Simulation summary

gaseous CrCp, name: (cyclopentadienyl)chromium by ωB97M-V//ωB97X-D3(BJ) -> Cr 3d share of the orbital emptied by vertical ionization 55 %, C 2p share of the orbital emptied by vertical ionization 42 %, root-mean-square radius of the orbital emptied by vertical ionization 1.7 Å
gaseous Cr(acac), name: (acetylacetonato)chromium by ωB97M-V//ωB97X-D3(BJ) -> Cr 3d share of the orbital emptied by vertical ionization 74 %, O 2p share of the orbital emptied by vertical ionization 18 %, share of the orbital emptied by vertical ionization that lies outside the free atoms' occupied shells 4 %, root-mean-square radius of the orbital emptied by vertical ionization 1.4 Å